Computed values

At the DFT-r2SCAN level, HgBePO4 (Pna21, No. 33) shows a formation energy of -2.17 eV/atom.
According to r2SCAN+rVV10, Rb2SmPuTe4 (P2/m) has a formation energy of -1.56 eV/atom.
At the r2SCAN+rVV10 level, C12H12ClNO3 (P-1) shows a formation energy of -0.26 eV/atom.
At the r2SCAN+rVV10 level, RbHoMgBr6 (P-31c, No. 163) shows a formation energy of -1.96 eV/atom.
According to r2SCAN+rVV10, C17H16Br2N2O2Zn (P-1, No. 2) has a formation energy of -0.14 eV/atom.
At the DFT-r2SCAN level, Ta5Mn4Pd (P4/mmm, No. 123) shows a formation energy of -0.11 eV/atom.
According to DFT-r2SCAN, SmMn6Ge6 (P6/mmm) has a formation energy of -0.27 eV/atom.
At the r2SCAN+rVV10 level, C13H17N3O4 (P-1) shows a formation energy of -0.18 eV/atom.
At the DFT-r2SCAN level, LaNi3P2 (C2/m, No. 12) shows a formation energy of -0.90 eV/atom.
At the r2SCAN+rVV10 level, In2GaBr3 (Immm, No. 71) shows a formation energy of -0.59 eV/atom.
At the DFT-r2SCAN level, Mg3Pd2Ga9 (Immm, No. 71) shows a formation energy of -0.29 eV/atom.
According to DFT-r2SCAN, Na4PbPd3O8 (C2/m) has a formation energy of -1.14 eV/atom.